DFT results

HSE06-D3(BJ)//r2SCAN+rVV10 run on methylated amorphous SiO2 (a model of SiOCH), with 2.8 Si-CH3 and 1.4 OH per nm², reaction O-H* + Ru(tmm)(CO)3 → O-Ru(CO)3(tmm·H)* (Ru(tmm)(CO)3 = tricarbonyl(trimethylenemethane)ruthenium) at a full inhibitor layer of 1,3-dimethylimidazol-2-ylidene (bound by IMe + H* → C5H9N2*; 0.7 per nm²), 1.45 nm² cell (remark: not checked against measurements; from a constrained structure, not a true saddle; one patch of a glass that a learned potential made; the slab may have a lower form; the true top may be higher) finished: apparent barrier (transition state vs. separated reactants) = 0.50 eV, activation energy from the adsorbed state = 1.08 eV, ETS(inhibited) − ETS(uninhibited), each at its best site = 0.06 eV
r2SCAN+rVV10 run on clean (110) facet of W, reaction HfCl4 → HfCl3* + Cl* at a full inhibitor layer of benzotriazole (bound by benzotriazole → C6H5N3*; 2.0 per nm²), A = 1.48 nm² per cell (remark: not checked against measurements) finished: apparent barrier (transition state vs. separated reactants) = -1.17 eV, activation energy from the adsorbed state = 0.26 eV, ETS(inhibited) − ETS(uninhibited), each at its best site = 1.85 eV, energy change of reaction from isolated reactants to adsorbed products = -1.96 eV